First-principles data

Si vacancy near the SiO₂/4H-SiC(0001) and (000-1) interfaces, 5.8 Å inside 4H-SiC from interface 1, where its Si face (0001) meets SiO₂, site bonded to 4 C | r2SCAN (remark: one site in one model; a metastable level in HSE06; the defect moves or rebonds away from this site; the same calculation in HSE06 missed its lab check) | E(0/-1) − E_V in terms of the 4H-SiC valence band edge: 1.77 eV